DFT results

Formula; Case; Functional; Remark; log₁₀ of the first-order rate constant for reaction from the adsorbed state, in s⁻¹, at 100 °C; log₁₀ of the first-order rate constant for reaction from the adsorbed state, in s⁻¹, at 200 °C; log₁₀ of the first-order rate constant for reaction from the adsorbed state, in s⁻¹, at 300 °C; log₁₀ of the first-order rate constant for reaction from the adsorbed state, in s⁻¹, at 400 °C
amorphous SiO2 with 4.1 OH per nm²; reaction O-H* + Si(OMe)4 → O-Si(OMe)3* + MeOH (first ligand exchange), 1.45 nm² cell; transition-state theory on HSE06-D3(BJ)//r²SCAN+rVV10; "r2SCAN+rVV10 missed its lab check on barriers; a higher saddle may lie on the way; one patch of a glass that a learned potential made"; -5.6; -1.8; 0.6; 2.3